Computed values

NbOBrI, 2D sheet, +0.75% in-plane biaxial strain | GGA-PBEsol (remark: doubtful) | hole mass (harmonic mean over directions): 2.728 m_e
Zn3GeO4 (Cm) | rev-vdW-DF2 (remark: doubtful: it relaxed to a cell whose proportions differ from the given one's by over 8%) | hole mass (harmonic mean over directions): 5.128 m_e
Na2CO3 (sodium carbonate) (#12), (001) biaxial strain, ε = +1.5% | DFT-LDA (remark: doubtful) | hole mass (harmonic mean over directions): 3.179 m_e
HgPbS2 (#156), with the lattice vectors of PbCdS2 | mBJ | hole mass (harmonic mean over directions): 0.851 m_e